[DFT-HSE06] Zn4O3S (space group I-42m): calculated band-gap energy = 2.3 eV
[DFT-HSE06] NaZnPbSb (space group F-43m), on the lattice of NaHgPbSb: calculated band-gap energy = 0.0 eV
[DFT-HSE06] BaBrCaP (space group R3̄m, #166): calculated band-gap energy = 2.9 eV
[vdW-DF3-opt1] O₄ScY (space group Cm, #8), under biaxial strain of +1% in the (001) plane, other dimensions fixed: calculated band-gap energy = 3.5 eV
[DFT-PBEsol] Ca4TeSF4 (space group Cmmm), +2.4% uniaxial strain along [010], other dimensions held: calculated band-gap energy = 2.3 eV
[HISS] C₂₆H₂₆Br₂N₂Te₃ (space group P1̄, #2): calculated band-gap energy = 1.4 eV
[DFT-r2SCAN] Sr4CrFeO6 (space group C2/m), +0.8% uniaxial strain along [001]: calculated band-gap energy = 0.7 eV
[DFT-r2SCAN] Al₄IrNi₂Pt (space group I4mm, #107), uniaxially strained by +3% along [110]: calculated band-gap energy = 0.0 eV